DFT results

* Li3Ni2Mn3O8 (space group R-3): r2SCAN+rVV10 formation energy -1.9 eV/atom
* Ba2NiF6 (space group I4/mmm): r2SCAN+U formation energy -3.6 eV/atom